Simulation summary

At the r²SCAN+rVV10 level, an in-plane P_Se–P_Se neighbour pair in unsupported monolayer 2H-WSe₂ shows a thermodynamically stable charge state with the Fermi level at mid-gap of -1 e.